Relaxed structures from a DFT study of Ga on Zn's site next to a vacancy of In in InGaZnO4 (P2/m)

They can include metastable forms and reference structures, such as a clean host or a free molecule. Learned potentials proposed many of the starting structures, and made any amorphous part.

A periodic cell (Ga25In23O96Zn23, net moment 2 μB), relaxed in HSE06:
167
Lattice="-6.6269 -7.6318 8.5523 -6.6422 7.5823 -8.6074 -3.3892 -9.5682 -8.6349" pbc="T T T"
O -9.954 -1.926 -14.968
Ga -8.35 -2.927 -14.716
O -13.342 -5.801 -12.821
O -8.375 -2.929 -12.792
O -10.016 -0.073 -12.776
O -10.012 -5.789 -12.685
O -11.647 -2.921 -12.702
O -8.316 2.799 -12.67
In -8.302 -4.922 -11.671
In -11.663 -4.836 -11.688
In -9.996 -2.004 -11.663
In -6.698 -1.989 -11.675
In -8.33 0.883 -11.653
O -11.747 -6.739 -10.661
O -8.36 -1.031 -10.665
O -10.008 -3.879 -10.552
O -6.716 -3.869 -10.635
O -8.543 -6.657 -10.469
Ga -13.359 -9.616 -8.654
Zn -11.683 -6.735 -8.684
Ga -5.035 -6.709 -8.728
Zn -6.7 -3.848 -8.674
Zn -8.332 -1.012 -8.681
Zn -9.975 1.835 -8.671
Ga -8.38 -6.716 -8.625
Ga -10.017 -3.877 -8.626
Ga -5.028 -1.007 -8.621
Ga -6.685 1.851 -8.609
Ga -8.322 4.687 -8.567
O -13.409 -7.737 -8.413
O -6.659 -7.65 -8.423
O -10.053 -1.993 -8.397
O -6.713 3.72 -8.399
O -9.98 -7.67 -8.269
O -4.988 -4.864 -8.32
O -11.62 -4.793 -8.299
O -8.402 -4.824 -8.34
O -6.62 -1.918 -8.281
O -8.271 0.92 -8.293
O -13.379 -9.646 -6.484
O -6.739 -9.588 -6.486
O -15.059 -6.785 -6.511
O -8.374 -6.76 -6.475
O -3.43 -3.873 -6.456
O -11.615 -6.689 -6.352
O -4.961 -6.674 -6.387
O -10.051 -3.879 -6.431
O -11.701 -1.029 -6.449
O -5.034 -1.004 -6.435
O -6.691 1.837 -6.441
O -8.342 4.682 -6.427
O -4.944 4.775 -6.372
O -9.964 -9.564 -6.348
O -13.265 -3.828 -6.346
O -6.583 -3.81 -6.336
O -8.246 -0.963 -6.312
O -9.903 1.872 -6.315
Ga -8.342 -10.526 -6.175
Ga -9.994 -7.675 -6.181
Ga -11.647 -4.803 -6.161
Zn -4.955 0.948 -6.183
Zn -11.674 -10.561 -6.074
Zn -5.035 -10.525 -6.079
Zn -13.328 -7.704 -6.108
Zn -6.683 -7.669 -6.054
Ga -3.365 -7.651 -6.072
Zn -8.333 -4.803 -6.096
Ga -5.003 -4.796 -6.083
Zn -9.981 -1.945 -6.066
Ga -6.629 -1.925 -6.11
Ga -8.281 0.916 -6.102
Zn -3.348 -1.934 -6.017
Zn -6.632 3.769 -6.019
O -13.31 -13.19 -4.317
O -8.337 -10.527 -4.231
O -9.995 -7.674 -4.237
O -11.66 -4.81 -4.218
O -5.006 -4.823 -4.174
O -6.628 -1.93 -4.168
O -5.121 0.846 -4.17
O -8.277 0.928 -4.162
O -9.981 -13.396 -4.118
O -11.636 -10.529 -4.099
O -13.305 -7.688 -4.123
O -6.639 -7.649 -4.084
O -8.297 -4.787 -4.104
O -9.958 -1.915 -4.079
O -11.629 0.933 -4.059
O -3.315 -1.932 -4.043
In -11.709 -12.498 -3.131
In -8.354 -12.427 -3.108
In -10.004 -9.589 -3.115
In -6.679 -9.574 -3.096
In -11.654 -6.731 -3.138
In -8.335 -6.714 -3.123
In -13.301 -3.866 -3.103
In -9.982 -3.843 -3.108
In -6.667 -3.847 -3.069
In -11.642 -0.993 -3.075
In -8.3 -0.981 -3.067
In -9.952 1.868 -3.076
In -5.011 -6.717 -3.029
In -3.337 -3.851 -3.046
In -4.957 -1.006 -2.952
In -1.73 -0.975 -2.927
In -6.634 1.92 -2.936
O -6.708 -11.482 -2.093
O -8.36 -8.627 -2.112
O -10.008 -5.774 -2.133
O -3.36 -5.765 -2.053
O -11.659 -2.916 -2.095
O -11.523 -14.268 -1.995
O -8.318 -14.321 -1.954
O -9.991 -11.478 -1.986
O -11.651 -8.618 -1.996
O -5.014 -8.625 -1.952
O -13.291 -5.785 -1.993
O -6.676 -5.763 -1.971
O -5.018 -2.952 -2.041
O -8.314 -2.894 -1.969
O -9.962 -0.028 -1.962
O -6.652 -0.04 -2.045
O -1.675 -2.911 -1.905
O -3.354 -0.189 -1.857
Zn -9.982 -5.729 -0.174
Ga -10.013 -11.499 -0.062
Zn -6.679 -11.463 -0.112
Zn -8.334 -8.643 -0.14
Zn -11.626 -2.902 -0.093
Zn -4.983 -2.885 -0.053
Zn -6.65 -0.032 -0.05
Ga -8.366 -14.333 -0.024
Ga -5.025 -8.615 -0.008
Ga -6.651 -5.747 -0.041
Ga -8.317 -2.9 -0.012
Ga -3.325 -0.032 0.005
O -10.056 -9.621 0.15
O -10.037 -15.225 0.212
O -8.4 -12.454 0.184
O -11.679 -6.747 0.163
O -8.278 -6.677 0.247
O -5.053 -6.735 0.162
O -6.701 -3.878 0.154
O -8.365 -1.013 0.162
O -1.702 -1.011 0.25
O -6.627 -9.53 0.284
O -9.917 -3.829 0.264
O -3.281 -3.816 0.333
O -11.57 -0.953 0.26
O -4.944 -0.942 0.35
O -6.677 -5.767 2.095
O -8.309 -2.909 2.082
O -8.266 -8.564 2.217
Ga -8.294 -6.679 2.264
O -9.879 -5.697 2.267
O -4.909 -2.847 2.271
Zn -8.335 -12.415 2.504
Ga -6.656 -9.533 2.471
Ga -9.927 -3.798 2.477
Zn -6.629 -3.834 2.545
Ga -3.3 -3.821 2.484
Zn -4.988 -6.68 2.566
O -8.133 -6.767 4.279
O -6.694 -9.513 4.413
In -6.616 -5.686 5.62
O -6.682 -7.635 6.533
Zn -6.633 -7.645 8.528

A periodic cell (Ga25In23O96Zn23, charge +1, net moment 1 μB), relaxed in HSE06:
167
Lattice="-6.6269 -7.6318 8.5523 -6.6422 7.5823 -8.6074 -3.3892 -9.5682 -8.6349" pbc="T T T"
O -9.948 -1.93 -14.941
O -13.32 -5.785 -12.839
O -8.367 -2.899 -12.797
O -9.995 -5.784 -12.692
O -11.64 -2.907 -12.71
O -8.35 2.842 -12.694
O -6.608 -5.775 -12.605
In -11.654 -4.841 -11.702
In -8.383 -4.823 -11.692
In -10.003 -1.966 -11.704
In -6.726 -1.89 -11.702
In -8.342 0.933 -11.689
O -11.691 -6.762 -10.701
O -8.394 -0.971 -10.681
O -8.329 -6.769 -10.607
O -10.014 -3.867 -10.565
O -6.882 -3.746 -10.617
O -4.989 -4.876 -8.962
Zn -11.665 -6.765 -8.725
Ga -8.354 -6.759 -8.668
Ga -14.963 -6.749 -8.667
Zn -13.302 -3.885 -8.674
Zn -8.349 -0.998 -8.7
Ga -13.333 -9.64 -8.621
Ga -10.025 -3.89 -8.63
Zn -6.73 -3.861 -8.629
Ga -11.651 -1.026 -8.642
Ga -5.035 -0.999 -8.609
Ga -6.698 1.871 -8.588
Ga -8.316 4.723 -8.578
O -6.691 -7.681 -8.528
O -13.366 -7.767 -8.372
Zn -5.005 -6.733 -8.435
O -8.425 -4.886 -8.42
O -10.061 -2.002 -8.393
O -6.696 3.755 -8.361
O -9.94 -7.69 -8.335
O -11.603 -4.828 -8.31
O -6.641 -1.916 -8.281
O -8.299 0.936 -8.271
O -3.541 -3.932 -6.554
O -6.746 -9.561 -6.467
O -15.013 -6.76 -6.486
O -8.359 -6.772 -6.486
O -10.033 -3.891 -6.455
O -5.042 -1.03 -6.453
O -13.337 -9.647 -6.423
O -11.567 -6.708 -6.369
O -4.966 -6.612 -6.373
O -13.242 -3.853 -6.39
O -6.566 -3.872 -6.439
O -11.687 -0.954 -6.436
O -10.023 1.851 -6.356
O -6.741 1.851 -6.448
O -8.345 4.69 -6.425
O -9.951 -9.561 -6.307
O -8.267 -0.974 -6.337
Ga -14.957 -10.552 -6.191
Ga -8.33 -10.513 -6.152
Ga -9.971 -7.68 -6.177
Ga -11.63 -4.832 -6.171
Ga -6.648 -1.94 -6.162
O -4.876 4.75 -6.175
Zn -5.032 -10.506 -6.096
Zn -13.294 -7.693 -6.128
Ga -3.314 -7.648 -6.123
Zn -8.344 -4.837 -6.085
Zn -9.978 -1.961 -6.054
Ga -8.321 0.906 -6.129
Zn -5.025 0.922 -6.108
Zn -11.65 -10.575 -6.035
Zn -6.689 -7.668 -6.014
Zn -3.362 -1.967 -6.03
Zn -6.625 3.783 -6.048
Ga -5.032 -4.791 -5.911
O -13.302 -1.991 -4.267
O -9.726 -13.551 -4.182
O -8.299 -10.528 -4.209
O -9.979 -7.652 -4.22
O -3.386 -7.613 -4.2
O -11.655 -4.831 -4.231
O -6.672 -1.993 -4.226
O -11.402 0.784 -4.177
O -8.333 0.921 -4.207
O -13.293 -7.629 -4.128
O -6.631 -7.615 -4.063
O -8.286 -4.796 -4.1
O -5.027 -4.79 -4.083
O -9.961 -1.956 -4.082
O -3.338 -1.966 -4.055
O -5.092 0.887 -4.125
O -11.646 -10.542 -4.028
O -10.711 -14.016 -3.474
In -3.426 1.787 -3.232
In -9.964 -9.538 -3.134
In -6.656 -9.545 -3.091
In -11.651 -6.703 -3.093
In -8.336 -6.702 -3.085
In -9.993 -3.86 -3.117
In -13.305 -3.848 -3.12
In -11.664 -0.974 -3.063
In -8.344 -0.982 -3.105
In -5.015 -1.01 -3.092
In -6.688 1.855 -3.071
In -8.215 -12.397 -2.991
In -5.003 -6.704 -3.009
In -6.694 -3.832 -3.023
In -3.327 -3.808 -2.978
In -10.023 1.861 -3.032
In -11.753 -12.242 -2.745
O -9.881 -11.435 -2.051
O -8.332 -8.607 -2.074
O -9.998 -5.764 -2.082
O -11.642 -2.958 -2.106
O -6.688 -0.081 -2.083
O -6.606 -11.412 -2.046
O -11.654 -8.609 -1.993
O -4.995 -8.593 -1.953
O -13.316 -5.756 -1.979
O -3.368 -5.741 -2.04
O -8.319 -2.9 -1.952
O -5.047 -2.894 -2.026
O -8.117 -14.176 -1.899
O -6.679 -5.754 -1.94
O -1.688 -2.892 -1.903
O -9.945 -0.058 -1.912
O -3.376 -0.004 -1.947
Ga -10.014 -11.507 -0.082
Zn -8.337 -8.626 -0.08
Zn -9.989 -5.726 -0.095
Zn -3.348 -5.725 -0.069
Zn -11.613 -2.9 -0.147
Zn -4.98 -2.866 -0.06
Zn -13.247 -0.054 -0.145
Zn -6.641 -0.052 -0.104
Ga -6.686 -5.797 -0.04
Ga -8.331 -2.906 -0.039
Ga -3.332 -0.017 -0.015
O -10.069 -9.635 0.119
O -9.939 -15.254 0.249
O -8.404 -12.424 0.211
O -11.702 -6.741 0.177
O -5.068 -6.729 0.212
O -6.722 -3.914 0.234
O -8.331 -1.055 0.243
O -6.591 -9.516 0.313
O -8.287 -6.659 0.347
O -9.91 -3.798 0.326
O -3.284 -3.795 0.348
O -1.745 -0.986 0.26
O -4.93 -0.936 0.339
O -11.535 -0.999 0.367
O -8.283 -8.626 2.172
O -6.624 -5.882 2.222
O -9.923 -5.677 2.289
O -8.293 -2.952 2.265
O -4.938 -2.841 2.29
Ga -6.652 -9.554 2.434
Zn -6.609 -3.897 2.357
Zn -8.349 -12.403 2.474
Ga -8.334 -6.739 2.478
Ga -9.901 -3.822 2.533
Ga -3.309 -3.797 2.482
Ga -4.992 -6.711 2.64
O -8.561 -6.858 4.323
In -8.273 -8.564 5.515
O -6.656 -7.895 6.59

A periodic cell (Ga25In23O96Zn23, charge +2, net moment 2 μB), relaxed in HSE06:
167
Lattice="-6.6269 -7.6318 8.5523 -6.6422 7.5823 -8.6074 -3.3892 -9.5682 -8.6349" pbc="T T T"
O -9.955 -1.899 -15.002
Ga -8.36 -2.903 -14.677
O -13.282 -5.773 -12.825
O -8.388 -2.882 -12.774
O -9.984 -5.774 -12.693
O -11.615 -2.883 -12.675
O -10.031 -0.043 -12.73
O -8.358 2.825 -12.687
O -6.626 -5.758 -12.625
In -11.636 -4.824 -11.683
In -8.378 -4.825 -11.665
In -6.722 -1.879 -11.677
In -10.004 -1.964 -11.595
In -8.34 0.937 -11.634
O -11.638 -6.74 -10.665
O -8.31 -6.773 -10.603
O -6.871 -3.745 -10.614
O -8.372 -0.97 -10.647
O -10.003 -3.881 -10.537
O -4.977 -4.892 -8.969
Ga -14.978 -6.763 -8.7
Zn -11.649 -6.751 -8.685
Ga -8.342 -6.758 -8.659
Zn -13.318 -3.89 -8.675
Zn -8.341 -1 -8.661
Ga -13.353 -9.621 -8.623
Ga -6.705 -9.564 -8.649
Ga -10.016 -3.893 -8.595
Zn -6.715 -3.871 -8.621
Ga -11.668 -1.042 -8.575
Ga -5.036 -1.003 -8.606
Ga -6.696 1.862 -8.585
Ga -8.298 4.728 -8.576
O -6.678 -7.674 -8.522
O -13.375 -7.751 -8.396
Zn -4.991 -6.738 -8.436
O -8.413 -4.89 -8.412
O -10.047 -2.01 -8.406
O -6.697 3.747 -8.355
O -9.928 -7.687 -8.326
O -11.612 -4.813 -8.289
O -6.635 -1.929 -8.267
O -8.288 0.935 -8.277
O -3.535 -3.946 -6.553
O -13.39 -9.655 -6.493
O -6.712 -9.573 -6.501
O -15.08 -6.796 -6.541
O -8.345 -6.783 -6.48
O -11.691 -1.042 -6.465
O -8.336 4.745 -6.454
O -11.583 -6.716 -6.379
O -4.926 -6.636 -6.383
O -13.271 -3.865 -6.37
O -10.024 -3.902 -6.446
O -6.551 -3.886 -6.431
O -5.037 -1.032 -6.447
O -6.735 1.859 -6.427
O -9.95 -9.567 -6.329
O -8.261 -0.964 -6.318
O -9.938 1.905 -6.344
Ga -8.319 -10.515 -6.165
Ga -9.969 -7.681 -6.182
Ga -11.64 -4.827 -6.176
Ga -6.642 -1.944 -6.157
O -4.888 4.795 -6.242
Zn -11.667 -10.553 -6.05
Zn -13.322 -7.687 -6.136
Zn -8.33 -4.845 -6.08
Zn -9.98 -1.96 -6.063
Ga -8.319 0.923 -6.121
Zn -5.029 0.918 -6.106
Zn -5.025 -10.489 -6.027
Zn -6.682 -7.678 -5.996
Ga -3.334 -7.65 -5.986
Zn -3.359 -1.975 -6.04
Zn -6.632 3.79 -6.045
Ga -5.02 -4.801 -5.895
O -8.283 -10.515 -4.227
O -9.984 -7.65 -4.233
O -11.659 -4.825 -4.237
O -13.287 -1.975 -4.232
O -6.672 -1.996 -4.22
O -11.435 0.816 -4.184
O -8.364 0.924 -4.174
O -13.317 -7.629 -4.142
O -8.282 -4.796 -4.097
O -5.023 -4.813 -4.068
O -3.336 -1.975 -4.057
O -9.976 -1.93 -4.077
O -5.086 0.88 -4.115
O -11.662 -10.521 -4.048
O -6.613 -7.612 -4.049
O -10.72 -14.011 -3.482
In -9.965 -9.536 -3.152
In -3.416 1.796 -3.247
In -6.655 -9.538 -3.061
In -11.654 -6.708 -3.113
In -8.336 -6.701 -3.076
In -13.31 -3.864 -3.127
In -9.989 -3.87 -3.13
In -8.327 -0.988 -3.1
In -5.009 -1.013 -3.09
In -6.663 1.859 -3.062
In -8.212 -12.389 -3.023
In -6.692 -3.838 -3.011
In -3.326 -3.81 -2.967
In -11.642 -1.051 -3.021
In -9.939 1.906 -2.971
In -5.02 -6.696 -2.925
In -11.752 -12.234 -2.772
O -9.881 -11.437 -2.076
O -8.346 -8.611 -2.09
O -10.013 -5.762 -2.099
O -11.643 -2.981 -2.082
O -6.682 -0.078 -2.074
O -6.611 -11.422 -2.047
O -11.655 -8.606 -1.996
O -13.307 -5.753 -1.98
O -3.363 -5.727 -2.005
O -8.337 -2.89 -1.966
O -5.044 -2.89 -2.033
O -8.125 -14.19 -1.939
O -5.007 -8.597 -1.906
O -6.704 -5.744 -1.909
O -1.669 -2.859 -1.902
O -9.972 -0.045 -1.928
O -3.345 -0.006 -1.942
Ga -10.017 -11.514 -0.097
Zn -8.353 -8.634 -0.092
Zn -10.011 -5.727 -0.116
Zn -11.615 -2.923 -0.11
Ga -8.337 -2.891 -0.05
Zn -4.982 -2.865 -0.069
Zn -6.635 -0.05 -0.094
Ga -6.735 -5.785 0.016
Zn -3.345 -5.711 -0.025
O -9.953 -15.355 0.056
O -10.077 -9.65 0.117
O -8.419 -12.456 0.187
O -11.71 -6.746 0.179
O -5.085 -6.721 0.2
O -6.73 -3.869 0.205
O -8.359 -1.035 0.219
O -1.623 -0.912 0.204
O -6.63 -9.533 0.298
O -8.348 -6.687 0.306
O -9.91 -3.795 0.325
O -3.271 -3.757 0.331
O -11.646 -0.936 0.257
O -4.904 -0.931 0.334
O -6.753 -5.804 2.125
O -8.285 -8.622 2.198
O -9.953 -5.662 2.306
Zn -6.623 -3.864 2.342
O -8.31 -2.919 2.257
O -4.927 -2.843 2.303
Ga -6.659 -9.558 2.44
Zn -5.029 -6.671 2.425
Zn -8.364 -12.424 2.474
Ga -8.364 -6.725 2.464
Ga -9.909 -3.807 2.523
Ga -3.286 -3.788 2.49
O -8.54 -6.846 4.327
O -6.317 -4.033 4.452
In -8.283 -8.569 5.483
O -6.631 -7.837 6.585
Ga -6.605 -7.63 8.402

A periodic cell (Ga25In23O96Zn23, charge +1, net moment 1 μB), relaxed in HSE06:
167
Lattice="-6.6269 -7.6318 8.5523 -6.6422 7.5823 -8.6074 -3.3892 -9.5682 -8.6349" pbc="T T T"
O -9.96 -1.893 -15
Ga -8.358 -2.906 -14.694
O -13.291 -5.755 -12.855
O -8.393 -2.882 -12.783
O -9.986 -5.78 -12.706
O -11.617 -2.892 -12.683
O -10.035 -0.041 -12.722
O -8.355 2.826 -12.693
O -6.624 -5.764 -12.624
In -11.651 -4.847 -11.697
In -8.384 -4.829 -11.682
In -6.724 -1.882 -11.696
In -10.009 -1.973 -11.595
In -8.336 0.942 -11.629
O -11.685 -6.772 -10.71
O -8.369 -0.975 -10.658
O -8.321 -6.778 -10.612
O -10.01 -3.899 -10.551
O -6.873 -3.749 -10.627
O -4.979 -4.898 -8.976
Ga -6.705 -9.563 -8.656
Ga -14.974 -6.764 -8.707
Zn -11.668 -6.764 -8.739
Ga -8.348 -6.761 -8.67
Zn -8.339 -1.004 -8.667
Ga -13.339 -9.628 -8.629
Ga -10.021 -3.9 -8.607
Zn -6.716 -3.876 -8.633
Ga -11.669 -1.039 -8.563
Ga -5.035 -1.002 -8.622
Ga -6.685 1.869 -8.597
Ga -8.291 4.733 -8.59
O -6.68 -7.673 -8.533
O -13.378 -7.757 -8.37
Zn -4.986 -6.745 -8.44
O -8.413 -4.895 -8.425
O -10.044 -2.019 -8.434
O -6.682 3.76 -8.378
O -9.94 -7.684 -8.338
O -11.614 -4.832 -8.31
O -6.626 -1.937 -8.284
O -8.27 0.932 -8.312
O -3.544 -3.943 -6.554
O -13.381 -9.66 -6.48
O -6.716 -9.566 -6.498
O -15.09 -6.796 -6.538
O -8.347 -6.785 -6.491
O -10.028 -3.906 -6.472
O -11.695 -1.059 -6.508
O -5.039 -1.031 -6.458
O -6.721 1.863 -6.462
O -8.323 4.744 -6.469
O -11.583 -6.718 -6.374
O -4.929 -6.637 -6.387
O -13.27 -3.874 -6.39
O -6.554 -3.89 -6.439
O -8.257 -0.966 -6.357
O -9.909 1.922 -6.397
O -9.946 -9.563 -6.328
Ga -8.319 -10.515 -6.169
Ga -9.973 -7.679 -6.19
Ga -11.641 -4.832 -6.189
Ga -6.643 -1.945 -6.167
O -4.881 4.789 -6.224
Zn -11.659 -10.567 -6.065
Zn -13.323 -7.689 -6.148
Zn -8.337 -4.844 -6.086
Zn -9.984 -1.954 -6.069
Ga -8.311 0.925 -6.133
Zn -5.024 0.919 -6.115
Zn -6.623 3.789 -6.059
Zn -5.027 -10.492 -6.035
Zn -6.686 -7.675 -5.99
Ga -3.338 -7.649 -5.974
Zn -3.362 -1.973 -6.044
Ga -5.025 -4.803 -5.893
O -11.657 -4.822 -4.251
O -13.307 -1.978 -4.267
O -8.285 -10.515 -4.231
O -9.98 -7.648 -4.238
O -6.666 -2.001 -4.233
O -8.3 0.911 -4.207
O -11.66 -10.527 -4.057
O -13.32 -7.626 -4.15
O -8.279 -4.802 -4.107
O -5.022 -4.819 -4.068
O -9.934 -1.968 -4.102
O -3.339 -1.977 -4.063
O -11.383 0.78 -4.14
O -5.083 0.879 -4.126
O -6.609 -7.61 -4.046
O -10.717 -14.011 -3.501
In -9.965 -9.537 -3.163
In -3.421 1.791 -3.247
In -6.653 -9.54 -3.064
In -11.653 -6.702 -3.128
In -8.335 -6.697 -3.075
In -9.989 -3.857 -3.136
In -13.3 -3.842 -3.142
In -11.637 -0.967 -3.112
In -8.335 -0.982 -3.111
In -5.011 -1.015 -3.101
In -10.016 1.858 -3.069
In -6.68 1.85 -3.077
In -8.209 -12.394 -3.026
In -6.693 -3.839 -3.017
In -3.324 -3.812 -2.967
In -5.019 -6.697 -2.896
In -11.752 -12.239 -2.779
O -9.885 -11.437 -2.08
O -6.61 -11.42 -2.055
O -8.35 -8.611 -2.098
O -10.015 -5.753 -2.107
O -11.64 -2.932 -2.128
O -6.674 -0.087 -2.078
O -11.656 -8.605 -2.012
O -13.294 -5.74 -1.995
O -3.355 -5.722 -2.001
O -8.324 -2.893 -1.964
O -5.044 -2.89 -2.038
O -8.091 -14.16 -1.922
O -5.01 -8.612 -1.912
O -6.709 -5.74 -1.911
O -1.671 -2.863 -1.913
O -9.93 -0.072 -1.898
O -3.347 -0.007 -1.948
Zn -11.609 -2.902 -0.17
Ga -10.02 -11.515 -0.103
Zn -6.679 -11.48 -0.078
Zn -8.357 -8.632 -0.099
Zn -10.003 -5.72 -0.122
Ga -8.327 -2.899 -0.055
Zn -4.983 -2.861 -0.073
Zn -6.635 -0.051 -0.105
O -9.951 -15.359 0.04
Ga -6.712 -5.8 0.029
Zn -3.348 -5.716 0
O -10.081 -9.652 0.105
O -5.075 -6.728 0.148
O -8.427 -12.453 0.199
O -11.699 -6.748 0.161
O -6.723 -3.878 0.206
O -8.341 -1.046 0.25
O -1.634 -0.91 0.22
O -6.641 -9.541 0.276
O -8.343 -6.684 0.294
O -9.916 -3.783 0.312
O -3.267 -3.741 0.309
O -11.641 -0.936 0.292
O -4.904 -0.924 0.329
O -6.728 -5.831 2.111
O -8.292 -8.623 2.177
O -9.945 -5.663 2.289
Zn -6.61 -3.89 2.337
O -8.302 -2.939 2.26
O -4.926 -2.838 2.28
Ga -6.662 -9.563 2.415
Zn -8.367 -12.424 2.469
Ga -8.35 -6.726 2.458
Ga -9.907 -3.81 2.517
Ga -3.28 -3.785 2.466
Zn -5.007 -6.691 2.608
O -8.553 -6.851 4.317
O -6.327 -3.999 4.434
In -8.277 -8.569 5.474
O -6.648 -7.912 6.616
Ga -6.603 -7.639 8.407

A periodic cell (Ga25In23O96Zn23, net moment 2 μB), relaxed in HSE06:
167
Lattice="-6.6269 -7.6318 8.5523 -6.6422 7.5823 -8.6074 -3.3892 -9.5682 -8.6349" pbc="T T T"
O -9.955 -1.923 -14.954
O -13.314 -5.784 -12.839
O -8.377 -2.906 -12.81
O -10.006 -5.775 -12.702
O -6.702 -5.75 -12.711
O -11.642 -2.911 -12.718
O -8.336 2.834 -12.692
In -11.657 -4.841 -11.703
In -8.392 -4.825 -11.69
In -10.005 -1.966 -11.715
In -6.716 -1.93 -11.698
In -8.339 0.919 -11.7
O -11.689 -6.762 -10.7
O -8.394 -0.982 -10.686
O -8.39 -6.735 -10.556
O -10.025 -3.859 -10.562
O -6.898 -3.759 -10.596
O -4.996 -4.807 -8.795
Zn -11.672 -6.762 -8.726
Ga -14.97 -6.748 -8.662
Zn -13.297 -3.883 -8.673
Ga -11.648 -1.023 -8.66
Zn -8.347 -0.995 -8.706
Ga -13.328 -9.633 -8.63
Ga -6.729 -9.596 -8.623
Ga -8.383 -6.747 -8.634
Zn -5.038 -6.734 -8.567
Ga -10.033 -3.881 -8.629
Zn -6.744 -3.842 -8.609
Ga -5.031 -0.991 -8.603
Ga -6.687 1.861 -8.59
Ga -8.314 4.716 -8.589
O -13.369 -7.764 -8.366
O -6.737 -7.696 -8.448
O -8.44 -4.868 -8.376
O -10.061 -1.994 -8.398
O -6.703 3.742 -8.375
O -9.966 -7.694 -8.298
O -11.604 -4.828 -8.305
O -6.641 -1.895 -8.263
O -8.295 0.938 -8.266
O -15.019 -6.763 -6.491
O -8.391 -6.763 -6.456
O -3.511 -3.906 -6.518
O -13.331 -9.659 -6.417
O -6.753 -9.58 -6.449
O -4.974 -6.608 -6.401
O -10.051 -3.874 -6.441
O -13.239 -3.846 -6.385
O -6.578 -3.846 -6.408
O -5.036 -1.006 -6.435
O -11.683 -0.947 -6.435
O -6.717 1.838 -6.44
O -10.018 1.852 -6.354
O -8.343 4.678 -6.431
O -9.969 -9.577 -6.287
O -11.585 -6.702 -6.348
O -8.271 -0.968 -6.326
O -4.898 4.761 -6.265
Ga -14.964 -10.547 -6.204
Ga -9.993 -7.691 -6.163
Ga -3.34 -7.635 -6.154
Ga -11.634 -4.829 -6.153
Ga -8.342 -10.519 -6.146
Zn -5.03 -10.515 -6.103
Zn -13.304 -7.702 -6.123
Zn -6.693 -7.66 -6.06
Zn -8.356 -4.822 -6.079
Ga -6.643 -1.922 -6.15
Ga -8.311 0.91 -6.127
Zn -6.623 3.778 -6.053
Zn -11.659 -10.602 -5.992
Ga -5.028 -4.787 -5.957
Zn -9.981 -1.951 -6.038
Zn -3.352 -1.945 -6.022
Zn -4.991 0.939 -6.04
O -13.293 -1.991 -4.264
O -8.313 -10.549 -4.203
O -9.997 -7.682 -4.208
O -3.387 -7.616 -4.219
O -11.653 -4.834 -4.214
O -6.658 -1.965 -4.216
O -11.394 0.783 -4.178
O -8.314 0.929 -4.205
O -13.29 -7.657 -4.123
O -6.64 -7.623 -4.09
O -8.291 -4.793 -4.094
O -5.022 -4.788 -4.112
O -9.955 -1.956 -4.067
O -3.327 -1.958 -4.051
O -5.004 0.945 -4.063
O -11.654 -10.626 -3.993
In -9.988 -9.586 -3.12
In -6.665 -9.55 -3.113
In -11.652 -6.719 -3.085
In -8.343 -6.716 -3.102
In -9.988 -3.861 -3.09
In -13.3 -3.849 -3.111
In -11.658 -0.973 -3.057
In -8.331 -0.976 -3.096
In -4.987 -0.975 -3.082
In -6.66 1.868 -3.067
In -3.319 1.869 -3.076
In -8.224 -12.406 -2.969
In -5.005 -6.704 -3.048
In -6.683 -3.825 -3.042
In -3.325 -3.81 -2.997
In -10.013 1.865 -3.039
In -11.788 -12.388 -2.677
O -8.338 -8.627 -2.089
O -9.994 -5.779 -2.083
O -3.369 -5.748 -2.06
O -11.644 -2.953 -2.096
O -6.678 -0.068 -2.081
O -9.904 -11.486 -2.024
O -6.608 -11.412 -2.047
O -11.657 -8.629 -1.99
O -5.001 -8.591 -1.971
O -13.319 -5.768 -1.984
O -6.67 -5.76 -1.969
O -8.304 -2.896 -1.954
O -5.037 -2.889 -2.041
O -8.123 -14.191 -1.895
O -1.685 -2.893 -1.912
O -9.94 -0.047 -1.92
O -3.359 -0.026 -1.907
Ga -10.006 -11.491 -0.05
Zn -8.326 -8.622 -0.091
Ga -6.676 -5.804 -0.073
Zn -9.979 -5.736 -0.083
Zn -3.34 -5.728 -0.089
Zn -11.619 -2.891 -0.124
Zn -4.964 -2.86 -0.076
Zn -6.649 -0.046 -0.104
Ga -8.331 -2.903 -0.029
O -10.059 -9.616 0.128
O -9.957 -15.239 0.241
O -8.394 -12.421 0.219
O -11.7 -6.744 0.155
O -5.057 -6.729 0.197
O -6.707 -3.921 0.2
O -8.334 -1.044 0.218
O -6.582 -9.514 0.309
O -8.264 -6.669 0.313
O -9.914 -3.8 0.279
O -3.276 -3.805 0.326
O -11.537 -0.97 0.349
O -1.742 -0.995 0.274
O -4.948 -0.933 0.342
O -8.269 -8.615 2.171
O -6.619 -5.885 2.206
O -9.905 -5.683 2.213
O -8.299 -2.957 2.186
O -4.912 -2.832 2.241
Zn -6.595 -3.888 2.287
Ga -6.646 -9.546 2.437
Zn -8.341 -12.403 2.479
Ga -8.326 -6.729 2.492
Ga -9.919 -3.825 2.52
Ga -3.305 -3.799 2.484
Ga -4.991 -6.705 2.64
O -8.575 -6.854 4.324
O -6.193 -3.961 4.318
O -7.291 -4.399 4.849
In -8.271 -8.555 5.511
O -6.653 -7.894 6.589
Zn -6.614 -7.623 8.458
